Simulation summary

At the r²SCAN+rVV10 level, the reaction Ru(tmm)(CO)3 → Ru(tmm)(CO)2* + CO (Ru(tmm)(CO)3 = tricarbonyl(trimethylenemethane)ruthenium) at a full inhibitor layer of acetylacetone (enol) (bound by Hacac + NH2* → C5H7O2* + NH3; 3.4 per nm²), less one molecule per cell, on non-crystalline Si3N4 with 4.3 surface NH2 and 4.3 surface NH per square nanometer (1.16 nm² supercell) (remark: not checked against measurements; from a constrained structure, not a true saddle; its edge-sharing tetrahedra may be unusually reactive; one patch of a glass that a learned potential made; the slab has a lower form) shows a transition-state energy (relative to the separated reactants) of 1.24 eV, an activation barrier (from the adsorbed state) of 1.89 eV and a shift of the transition-state energy by the inhibitor (inhibited less uninhibited surface, each at its best site) of 0.32 eV.
According to r²SCAN+rVV10, the reaction Hf(NEtMe)4 → Hf(NEtMe)3* + NEtMe* (Hf(NEtMe)4 = tetrakis(ethylmethylamido)hafnium) at a full inhibitor layer of butanethiol (bound by BuSH → C4H9S* + ½ H2; 6.1 per nm²), less one molecule per cell, on bare Cu(111) (1.48 nm² cell) (remark: not checked against measurements; a surface atom is drawn up, over an unknown barrier; from a constrained structure, not a true saddle) has a transition-state energy (relative to the separated reactants) of 3.23 eV, an activation barrier (from the adsorbed state) of 3.91 eV and a shift of the transition-state energy by the inhibitor (inhibited less uninhibited surface, each at its best site) of 4.75 eV.
According to r²SCAN+rVV10, the reaction O-[C3H9Si]* + Mo(NtBu)2(NMe2)2 → O-Mo(NtBu)2(NMe2)* + [C3H9Si]NMe2 (Mo(NtBu)2(NMe2)2 = bis(tert-butylimido)bis(dimethylamido)molybdenum) at a full inhibitor layer of (dimethylamino)trimethylsilane (bound by SiMe3(NMe2) + H* → SiC3H9* + C2H7N; 2.7 per nm²), less one molecule per cell, on amorphous Al2O3 with 7.2 OH per nm² (1.11 nm² cell) (remark: not checked against measurements; one patch of a glass that a learned potential made; the slab has a lower form) has a transition-state energy (relative to the separated reactants) of 0.54 eV, a reaction energy (from the separated reactants to the adsorbed products) of 0.09 eV and a reaction energy (from the separated reactants to the separated products) of 0.00 eV.
At the rev-vdW-DF2//r²SCAN+rVV10 level, the reaction O-H* + HfCl4 → O-HfCl3* + HCl at a full inhibitor layer of 1,3-diisopropylimidazol-2-ylidene (bound by IiPr + H* → C9H17N2*; 0.7 per nm²) on a-SiO2 slab with 4.1 surface OH per nm² (1.45 nm² supercell) (remark: not checked against measurements; one patch of a glass that a learned potential made; the slab has a lower form) shows a transition-state energy (relative to the separated reactants) of -1.04 eV, an activation barrier (from the adsorbed state) of 1.08 eV, a shift of the transition-state energy by the inhibitor (inhibited less uninhibited surface, each at its best site) of -0.58 eV, a reaction energy (from the separated reactants to the adsorbed products) of -1.92 eV and a reaction energy (from the separated reactants to the separated products) of -1.57 eV.
According to rev-vdW-DF2//r²SCAN+rVV10, the reaction WCl5 → WCl4* + Cl* at a full inhibitor layer of bis(dimethylamino)dimethylsilane (bound by SiMe2(NMe2)2 → SiC4H12N* + C2H6N*; 1.3 per nm²) on bare W(110) surface (1.48 nm² supercell) (remark: not checked against measurements; the top may be a constrained point on the way into the layer) has a transition-state energy (relative to the separated reactants) of -0.85 eV.
According to rev-vdW-DF2//r²SCAN+rVV10, the reaction [C2H3O2]* + Ru(C6H6)(chd) → [C2H3O2]Ru(C6H6)* + chd (Ru(C6H6)(chd) = (benzene)(1,3-cyclohexadiene)ruthenium) at a full inhibitor layer of acetic acid (bound by AcOH → C2H3O2* + ½ H2; 5.6 per nm²) on clean (100) surface of TiN (1.78 nm² supercell) (remark: not checked against measurements; a higher saddle may lie on the way; from a constrained structure, not a true saddle; the constraint may raise the top) has a transition-state energy (relative to the separated reactants) of 4.12 eV and an activation barrier (from the adsorbed state) of 4.56 eV.
At the r²SCAN+rVV10 level, the reaction [C6H5N]H* + Hf(NEtMe)4 → [C6H5N]Hf(NEtMe)3* + HNEtMe (Hf(NEtMe)4 = tetrakis(ethylmethylamido)hafnium) at a full inhibitor layer of aniline (bound by aniline + OH* → C6H6N* + H2O; 4.2 per nm²), less one molecule per cell, on amorphous HfO2 with 6.7 OH per nm² (1.19 nm² cell) (remark: not checked against measurements; one patch of a glass that a learned potential made) shows a transition-state energy (relative to the separated reactants) of 0.14 eV, a reaction energy (from the separated reactants to the adsorbed products) of -0.04 eV and a reaction energy (from the separated reactants to the separated products) of 0.18 eV.
According to r²SCAN+rVV10, the reaction HfCp(NMe2)3 → Hf(C5H5)(NMe2)2* + NMe2* (HfCp(NMe2)3 = (cyclopentadienyl)tris(dimethylamido)hafnium) at a full inhibitor layer of isopropanol (bound by iPrOH → C3H7O* + ½ H2; 3.8 per nm²) on bare Ru(0001) surface (1.57 nm² supercell) (remark: not checked against measurements; from a constrained structure, not a true saddle; the inhibitors move aside, over an unknown barrier) has a transition-state energy (relative to the separated reactants) of 1.82 eV, an activation barrier (from the adsorbed state) of 2.49 eV and a shift of the transition-state energy by the inhibitor (inhibited less uninhibited surface, each at its best site) of 4.31 eV.
According to r²SCAN+rVV10, the reaction Hf(NMe2)4 → C8H23HfN4* + H* (by C-H scission; Hf(NMe2)4 = tetrakis(dimethylamido)hafnium) at a full inhibitor layer of aniline (bound by aniline → C6H6N* + ½ H2; 4.3 per nm²) on clean (110) surface of NiAl (0.92 nm² supercell) (remark: not checked against measurements; a higher saddle may lie on the way; an unconfirmed saddle; the inhibitors move aside, over an unknown barrier) has a transition-state energy (relative to the separated reactants) of 2.30 eV, an activation barrier (from the adsorbed state) of 3.07 eV and a shift of the transition-state energy by the inhibitor (inhibited less uninhibited surface, each at its best site) of 3.79 eV.
At the rev-vdW-DF2//r²SCAN+rVV10 level, the reaction [C8H17S]* + MoCl5 → Cl* + [C8H17S]MoCl4* at a full inhibitor layer of 1-octanethiol (bound by OctSH → C8H17S* + ½ H2; 5.9 per nm²) on bare Mo(110) surface (1.54 nm² supercell) (remark: not checked against measurements; the top may be a constrained point on the way into the layer) shows a transition-state energy (relative to the separated reactants) of 2.16 eV.